Calculations on KTa2RuTe3 (space group #11) with vdW-DF3-opt2 yield a formation energy of -0.51 eV atom⁻¹.
With r2SCAN+U, we obtain for Ni3(BO3)2 (space group P6/m) (no spin) a formation energy of -1.50 eV atom⁻¹.
Measurements on Zn(N3)2 (phase not stated) find a formation enthalpy of 52 kcal/mol (298.15 K). With HSE06+D3, we obtain for Zn(N3)2 (space group #14) a formation energy of 0.44 eV atom⁻¹.
With r2SCAN, we obtain for ScBeZn (space group #187) a formation energy of -0.23 eV atom⁻¹.
With PBEsol, we obtain for La4AlS3 (space group Pm-3m) a formation energy of -1.68 eV atom⁻¹.
With PBEsol, we obtain for TaReNiB2 (space group Imm2) a formation energy of -0.61 eV atom⁻¹.
With r2SCAN, we obtain for Zn3MoO6 (space group R3) a formation energy of -1.78 eV atom⁻¹.
Calculations on Tl2BaSnSe4 (space group P-421c) with r2SCAN+rVV10 yield a formation energy of -0.97 eV atom⁻¹.
Measurements on ThSi2 (I41/amd) find a formation enthalpy of -42 kcal/mol, or -0.607 eV/atom (Cc (tetragonal, α), 298 K). Calculations on alpha-ThSi2 with r2SCAN yield a formation energy of -0.61 eV atom⁻¹.
With r2SCAN, we obtain for ordered In1.5Al0.5S3 (space group #146) a formation energy of -0.85 eV atom⁻¹.
With r2SCAN, we obtain for PtAu3 (space group #194) a formation energy of 0.05 eV atom⁻¹.
Calculations on LiScMg6Ti2C (space group P3m1) with r2SCAN yield a formation energy of -0.19 eV atom⁻¹.
With r2SCAN+U, we obtain for ZnNi3O4 (space group #221) a formation energy of -1.32 eV atom⁻¹.
Calculations on B2 PdBe with r2SCAN yield a formation energy of -0.58 eV atom⁻¹.
With r2SCAN+rVV10, we obtain for LiCu2Bi8Sb (space group #156) a formation energy of 0.00 eV atom⁻¹.
As measured, MnAl2O4 (spinel, Fd-3m) has a formation enthalpy of -501.4 kcal/mol (298 K). With r2SCAN+U, we obtain for MnAl2O4 (space group #62) a formation energy of -2.93 eV atom⁻¹.
With r2SCAN, we obtain for Li4Cu3 (space group #191) a formation energy of -0.01 eV atom⁻¹.
Calculations on LiBaMgGaGeN4 (space group #10) with r2SCAN yield a formation energy of -0.65 eV atom⁻¹.
Calculations on W3Mn (space group #225) with r2SCAN yield a formation energy of 0.17 eV atom⁻¹.
Calculations on Mo2IrB3 (space group #63) with r2SCAN+rVV10 yield a formation energy of -0.33 eV atom⁻¹.
Calculations on CoCrO3 (space group #148) with r2SCAN yield a formation energy of -1.86 eV atom⁻¹.
With r2SCAN+rVV10, we obtain for CuGeAsTe (space group #14) a formation energy of -0.03 eV atom⁻¹.
Calculations on LiGaGe6 (space group #169) with r2SCAN+rVV10 yield a formation energy of -0.06 eV atom⁻¹.
Calculations on InNbO3 (space group R-3) with r2SCANh yield a formation energy of -2.30 eV atom⁻¹.